compound  symmetry  theory  remark  ΔH_f [eV atom⁻¹]
CsLaTl2I6  R3, #146  SevenNet-0 (machine-learned potential)  -  -1.36
SnRuGe  F-43m, #216  PET-OMat-S (machine-learned potential)  -  0.02
Ti3Co  P63/mmc  r2SCAN  -  0.04
ordered AlSBr0.5I0.5  Pmm2, #25  r2SCAN+D4  -  -1.25
MgCd3Zn3Te7  R3m, #160  r2SCAN  -  -0.62
Sr2IrNi2  Immm, #71  PBEsol  -  -0.10
KBC  P63/mmc, #194  PET-MAD-S 1.6 (machine-learned potential)  -  0.08
In4Bi3SbS4  P1, #1  PET-OMat-S+D3(BJ) (machine-learned potential)  -  -0.35
Ni4MnGe3  Im-3m  HSE06  not the ground state  -0.23
ordered Hf0.5Zr0.5Ag5  I4/mmm, #139  SCAN+rVV10  -  0.00
BaSr2Tl3Sn3H3  R3, #146  PBEsol  -  -0.34
CaAsPN4  Cc, #9  PET-MAD-S 1.6 (machine-learned potential)  -  -0.57
Al2CF2  P-3m1, #164  RPA@r2SCAN  -  -1.89
ordered Rb2S0.5Se0.5  R-3m, #166  rVV10  -  -1.14
Ti2VGeSi5  C2, #5  r2SCAN  -  -0.45
Pr2Fe3CuB4  C222, #21  PBEsol  -  -0.35
Pd2Te2IBr3  Pm  r2SCAN+D3(BJ)  -  -0.52
HfPtCu2  P4/mmm, #123  r2SCAN  -  -0.35
NaBeN  P63/mmc  RPA@r2SCAN  -  -0.67
LiRhPdZn  F-43m, #216  HSE06  -  -0.49
ScCu2GaO4  P-3m1  AM05  -  -1.82
Mg3Zn2S3Se2  Cm  BLYP  -  -1.25
RhPt2Al4  R-3m  vdW-DF2  -  -1.04
HfPt2  I4/mmm  TM  -  -0.99
HfP2  P4/nmm  r2SCAN  -  -0.98
BaLaH5  C2/c  PET-MAD-S 1.6 (machine-learned potential)  -  -0.57
K3ZnF6  P-1, #2  r2SCAN  -  -2.60
ZrOsSn  P-62m, #189  optB86b-vdW  doubtful: it includes the strain energy of another functional's geometry  -0.27
BaSnSSe  Pmm2, #25  MS2  doubtful: it includes the strain energy of another functional's geometry  -1.29
CrCu3  Pm-3m, #221  SevenNet-l3i5 (machine-learned potential)  not the ground state  0.22
LaRhH6  R-3m, #166  LDA  -  -0.62
copper metaborate  C2/c, #15  MS-B86bl  not the ground state  -1.72